Calculated properties

Formula	System	Functional	Remark	Result
a-InZnO (In:Zn = 1:1)	In atom (bonded to 6 O; 3.65 Å from the defect) at an O vacancy holding two H (charge 0; as two H on metals; the missing O was bonded to 2 In and 2 Zn; nearest metals Zn at 2.0 Å, In at 2.1 Å, Zn at 2.5 Å, In at 2.7 Å and In at 3.4 Å)	r2SCAN	such values missed their lab check, which had only other elements; a learned potential made the glass; the structure isn't a minimum in HSE06	¹¹⁵In NMR quadrupolar coupling parameter C_Q 101 MHz; quadrupolar asymmetry 0.77
a-In–Ga–Zn–O with cation ratio In:Ga:Zn = 10:1:1	In atom (bonded to 6 O; 2.90 Å from the defect) at interstitial H (charge +1; as a hydroxyl; nearest metals Ga at 2.4 Å, In at 2.6 Å, In at 2.8 Å, In at 2.9 Å and Zn at 3.2 Å)	HSE06 on r2SCAN geometries	such values missed their lab check, which had only other elements; a learned potential made the glass; includes a lasting rearrangement of the glass	¹¹⁵In NMR quadrupolar coupling parameter C_Q 201 MHz
a-In–Ga–Zn–O with cation ratio In:Ga:Zn = 2:3:1	In atom (with a share of the trapped electrons; neighbours O at 2.13, 2.23, 2.24, 2.31 and 2.60 Å; nearest metal Ga at 2.76 Å; 2.87 Å from the defect) at an O vacancy holding one H (charge -1; as H on metal; the missing O was bonded to 2 In, 1 Ga and 1 Zn; nearest metals In at 2.1 Å, Zn at 2.1 Å, Ga at 2.3 Å, In at 2.9 Å and Ga at 3.4 Å)	HSE06 on r2SCAN geometries	such values missed their lab check, which had only other elements; a learned potential made the glass; it may ionize in a larger cell; metals trap two of the electrons, and in HSE06 such forms are almost never as stable as charge +1	¹¹⁵In NMR quadrupolar coupling parameter C_Q -182 MHz; quadrupolar asymmetry 0.30
a-InGaO (In:Ga = 2:1)	In atom (bonded to 6 O; 3.41 Å from the defect) at interstitial H (charge -1; as H on metal; nearest metals In at 1.8 Å, In at 2.0 Å, In at 3.0 Å, In at 3.4 Å and Ga at 3.5 Å)	HSE06 on r2SCAN geometries	such values missed their lab check, which had only other elements; a learned potential made the glass; usually not the lowest form at this charge; includes a lasting rearrangement of the glass	¹¹⁵In NMR quadrupolar coupling parameter C_Q -174 MHz